Calculated properties

- monoclinic HfO2 (space group P2_1/c), defect pair of Lu replacing Hf and Ti replacing Hf, charge +1, spin 1, about C1 symmetry, nucleus: Ti with 7 O at 1.82 to 2.22 Å, part of the defect, 2.08 Å from the atom with the most spin: DD-PBE0 on HSE06 geometries (remark: transition-metal guests' couplings missed their lab check; much of the isotropic part may be the PAW potential's error; the orbital term is left out, and may be large) isotropic hyperfine parameter a for ⁴⁷Ti 1.67 MHz
- rutile TiO2 (space group P42/mnm), Ir on Ti's site, charge 0, spin 1/2, about C2h symmetry, nucleus: Ti with 6 O at 1.92 to 1.99 Å, 3.59 Å from the atom with the most spin, mean of 4 alike: DD-PBE0 on HSE06 geometries (remark: hardly checked against measurements for such a metal) isotropic hyperfine parameter a for ⁴⁷Ti 0.54 MHz, ⁴⁷Ti anisotropic hyperfine coupling b (A∥ = a + 2b) -0.14 MHz